DFT results

cubic Pd7Li [No. 225], keeping the Pd7Ni lattice / DFT-r2SCAN / wavenumber of the lowest-lying optical phonon at the Brillouin zone centre (negative if imaginary) 93.77 cm-1
2H-tungsten ditelluride [No. 194], (0001) in-plane biaxial strain of +2.4% / r2SCAN+rVV10 / wavenumber of the lowest-lying optical phonon at the Brillouin zone centre (negative if imaginary) 21.20 cm-1